crystal; method; remark; result
I-42m Cu2ZnGeS4(110) on Fm-3m SnTe(110); r²SCAN+rVV10; -; "work of separation W_sep 0.53 J/m^2; shortest interatomic distance across the interface 2.52 angstrom; interface dipole Δ 0.30 eV"
AlGaN2 (000-1) covered by HfPd3; r²SCAN with HSE06 band edges; this method failed its lab check; "electron Schottky barrier 1.64 eV; hole Schottky barrier 2.54 eV"
P63/mmc NiAs(10-10) on P-4m2 AlInAs2(100) [zincblende (110)]; r²SCAN+rVV10; this method failed a lab check: work of separation; work of separation W_sep 0.98 J/m^2
c-BN (110) covered by VRh3; DFT-r2SCAN; -; interface energy E_int 3.67 J/m^2
Pd5In3 on GaN(000-1); r²SCAN with HSE06 band edges; this method failed its lab check; "electron Schottky barrier 2.26 eV; hole Schottky barrier 0.89 eV"
amorphous Zr0.8Sc0.2O1.16N0.5 on GaN; dielectric-dependent PBE0; a learned potential made the glass; calculated E_g,ins 3.852 eV
InSe (0001) (P6_3/mmc) on a tetragonal BaS3 (101) substrate; r²SCAN+rVV10 with HSE06 band edges; -; "ΔE_v (InSe relative to BaS3) -0.50 eV; ΔE_c (InSe relative to BaS3) -1.83 eV"
tetragonal W2B (101) grown on thortveitite-type In2Si2O7 (010); r²SCAN+rVV10; -; "shortest interatomic distance across the interface 1.92 angstrom; interface dipole Δ 0.20 eV"
interface of CdS with InGaP (In content 75%) (substrate: InP(110)); HSE06+SOC; -; "ΔE_v (CdS relative to In0.75Ga0.25P) -0.988 eV; calculated energy gap of CdS 2.087 eV; calculated energy gap of In0.75Ga0.25P 1.262 eV"
tetragonal TaMoN (001) grown on face-centered cubic Ag (100); r²SCAN+rVV10; -; "work of separation W_sep 1.50 J/m^2; shortest interatomic distance across the interface 2.42 angstrom; ΔΦ (TaMoN relative to Ag) -1.62 eV"
PdH on InGaP2(110); DFT-r2SCAN; -; interface energy E_int -0.39 J/m^2
Im-3m Fe(110) on P31c Si3N4(10-10); r²SCAN+rVV10; -; "shortest interatomic distance across the interface 1.96 angstrom; interface dipole Δ -0.91 eV"